First-principles data

bare TiN(100), MoO2Cl2 adsorbed on a full inhibitor layer of acetic acid (bound by AcOH → C2H3O2* + ½ H2; 5.6 per nm²), 1.78 nm² cell | r2SCAN+rVV10 (remark: the adsorbed precursor is ionized, so this holds only at about one per cell) | shortest distance from the molecule's O to an inhibitor's H 2.37 Å | height of the precursor's Mo above the undisturbed layer's top heavy atom 2.3 Å | net Bader charge of the adsorbed molecule -0.53 e
Ru(0001) (clean surface), tricarbonyl(trimethylenemethane)ruthenium adsorbed on a full inhibitor layer of butylphosphonic acid (bound by BuPO3H2 → PC4H10O3* + ½ H2; 5.7 per nm²), 1.57 nm² cell | r2SCAN+rVV10 (remark: the reference layer relaxed to a lower form) | shortest distance from the molecule's O to an inhibitor's H 2.52 Å | height of the precursor's Ru above the undisturbed layer's top heavy atom 2.5 Å | net Bader charge of the adsorbed molecule -0.01 e